Computed values

* a free-standing (111) film of 10 cation layers cut from monoclinic (P21/c) Hf0.5Zr0.5O2, Hf and Zr in alternate planes, bare: r2SCAN+rVV10 (remark: not checked against measurements) mean bond length in cation layer 7 (counted from the face with the higher vacuum level) 2.134 Å, mean bond length in cation layer 8 (counted from the face with the higher vacuum level) 2.133 Å, mean bond length in cation layer 9 (counted from the face with the higher vacuum level) 2.130 Å, mean bond length in cation layer 10 (counted from the face with the higher vacuum level) 2.109 Å